SiF3 adsorbate on the clean (111) surface of copper (coverage 1.14 per nm², intact) was studied in rev-vdW-DF2, where its shortest bond from adsorbate Si to surface Cu equals 2.27 Å.